r2SCAN+rVV10 gives a freestanding (110)-oriented tetragonal HfO2 (P42/nmc) thin film with a thickness of 6 cation layers (3.6 × 3.6 × 5.2 Å cell setting, bare surfaces, lateral lattice parameters relaxed under symmetry constraints, areas from the unrelaxed slab) (remark: this method missed its lab check; keeps its phase only while its symmetry is held) a change from the bulk in the spacing between cation layers 1 and 2 (counted from the surface, mean of both faces) of 3.3 %, a change from the bulk in the spacing between cation layers 2 and 3 (counted from the surface, mean of both faces) of 1.8 % and a change from the bulk in the spacing between cation layers 3 and 4 (counted from the surface, mean of both faces) of 1.2 %.
r2SCAN+rVV10 gives a free-standing (001) film of 6 cation layers cut from polar orthorhombic (Pca21) ZrO2 (polar axis c, with 2 × (OH⁻ added on the positive face and H⁺ added on the negative face) per 27 Å² cell, faces named by its polarization as cut) (remark: not checked against measurements; the film left that phase as it relaxed, and what it became depends on the search) a change from the bulk in the spacing between cation layers 1 and 2 (counted from the polarization's positive face) of 3.8 %, a change from the bulk in the spacing between cation layers 2 and 3 (counted from the polarization's positive face) of 3.2 %, a change from the bulk in the spacing between cation layers 3 and 4 (counted from the polarization's positive face) of 3.3 %, a change from the bulk in the spacing between cation layers 4 and 5 (counted from the polarization's positive face) of 3.2 % and a change from the bulk in the spacing between cation layers 5 and 6 (counted from the polarization's positive face) of 3.8 %.
r2SCAN+rVV10 gives an unsupported (111) nanosheet comprising 5 cationic layers of orthorhombic Pca21-Hf0.5Zr0.5O2 (polar axis c, Hf and Zr in alternate planes, at -3% biaxial strain, bare, faces named by its polarization as cut) (remark: this method missed its lab check; the film left that phase as it relaxed, and what it became depends on the search) a change from the bulk in the spacing between cation layers 1 and 2 (counted from the polarization's positive face) of -1.1 %, a change from the bulk in the spacing between cation layers 2 and 3 (counted from the polarization's positive face) of 1.2 %, a change from the bulk in the spacing between cation layers 3 and 4 (counted from the polarization's positive face) of 1.6 % and a change from the bulk in the spacing between cation layers 4 and 5 (counted from the polarization's positive face) of 1.0 %.
r2SCAN+rVV10 gives a free-standing (001) film of 6 cation layers cut from brookite (Pbca) TiO2 (indexed on a 9.2 × 5.4 × 5.1 Å cell, with 2 NH3 taken up on each face per 50 Å² cell) (remark: not checked against measurements) a change from the bulk in the spacing between cation layers 1 and 2 (counted from the surface, mean of both faces) of -0.4 %, a change from the bulk in the spacing between cation layers 2 and 3 (counted from the surface, mean of both faces) of 0.3 % and a change from the bulk in the spacing between cation layers 3 and 4 (counted from the surface, mean of both faces) of -0.6 %.
r2SCAN+rVV10 predicts that a free-standing (10-10) film of 12 cation layers cut from α (corundum, R-3c) Al2O3 (indexed on a 4.8 × 4.8 × 13.0 Å cell, with 2 × (O replaced by 2 F) on each face per 62 Å² cell) (remark: not checked against measurements) has a change from the bulk in the spacing between cation layers 1 and 2 (counted from the face with the higher vacuum level) of 9.0 %, a change from the bulk in the spacing between cation layers 2 and 3 (counted from the face with the higher vacuum level) of 0.4 %, a change from the bulk in the spacing between cation layers 3 and 4 (counted from the face with the higher vacuum level) of -1.2 %, a change from the bulk in the spacing between cation layers 4 and 5 (counted from the face with the higher vacuum level) of 0.7 %, a change from the bulk in the spacing between cation layers 5 and 6 (counted from the face with the higher vacuum level) of -0.4 % and a change from the bulk in the spacing between cation layers 6 and 7 (counted from the face with the higher vacuum level) of 0.4 %.
r2SCAN+rVV10 predicts that a free-standing (110) film of 4 cation layers cut from rutile (P42/mnm) SnO2 (bare) (remark: this method missed its lab check) has a change from the bulk in the spacing between cation layers 1 and 2 (counted from the surface, mean of both faces) of 1.3 % and a change from the bulk in the spacing between cation layers 2 and 3 (counted from the surface, mean of both faces) of -0.1 %.